DFT results

| Compound | Symmetry | Method | Result |
|---|---|---|---|
| TlHgIF2 | P21/m | HSE | calculated band gap 2.22 eV |
| LiGeNbO5 | Pnma | r²SCAN | average volume of lithium atoms by Bader partitioning 3.2 Å^3; average volume of germanium atoms by Bader partitioning 7.8 Å^3; average volume of niobium atoms by Bader partitioning 9.2 Å^3; average volume of oxygen atoms by Bader partitioning 15.6 Å^3 |
| Hf6RhTe2 | P-62m | r²SCAN | average volume of hafnium atoms by Bader partitioning 17.6 Å^3; average volume of rhodium atoms by Bader partitioning 24.4 Å^3; average volume of tellurium atoms by Bader partitioning 28.9 Å^3 |
| ordered Zr0.5Ti0.5Ga | No. 123 | r²SCAN | logarithmic volume derivative of the magnetic moment 2.87; bulk modulus 112 GPa |
| AuCr2S4 | Fd-3m | r²SCAN | magnitude of the Cr spin magnetic moment with spin-orbit coupling 2.72 μ_B; total spin magnetic moment with spin-orbit coupling 5.31 μB per formula unit |
| NiPt2Zn8 | No. 71 | r²SCAN | reflectance at 450 nm 54 %; reflectance at 550 nm 61 %; reflectance at 633 nm 67 %; reflectance at 650 nm 68 % |
| As4Pt3Zr3 | No. 220 | r²SCAN | energy separation between the two highest valence bands 0.00 eV |
| C16H14CuIN2S3 | No. 2 | r2SCAN+rVV10 | magnitude of the I quadrupole coupling constant 442 MHz; position of the highest-frequency peak in the iodine NQR spectrum 127 MHz |